Calculated properties

CaY$_{2}$Bi$_{2}$ [#127] / r2SCAN+rVV10 / wavelength of the dip in R(λ): 510 nm / minimum reflectance of the dip: 35 %